Calculated properties

Within GAM, the (010) surface of CoPt3Ni2 (Cmmm) (11.4 Å film) is found to have a D(E) averaged from about 0.2 eV below to about 0.2 eV above EF of 1.309 states/eV per atom, a spin polarisation near the Fermi level of -69.54 % and a largest local magnetic moment (spin contribution) of 2.181 μ_B. The (100) facet of Zr5Ru (C2/m) (thickness t = 15.4 Å) was studied in hybrid DFT (HSE06), where its D(E) averaged from about 0.2 eV below to about 0.2 eV above EF equals 0.944 states/eV per atom. Within DFT (r2SCAN), the F_{O} defect (site 3 of 3) in Ca3Cu2O5 (Immm) (10% F-doped) (remark: doubtful: the average over energy may be far from the value at the Fermi level itself, and can even change the other way) is found to have a D(E) averaged from about 0.4 eV below to about 0.4 eV above EF of 0.179 states/eV per atom. Ag2In2S3Te (C2) was studied in hybrid DFT (HSE06), where its computed largest spacing between adjacent energy levels near the Fermi level equals 1.341 eV and its computed E_gap (HOMO-LUMO) equals 1.341 eV.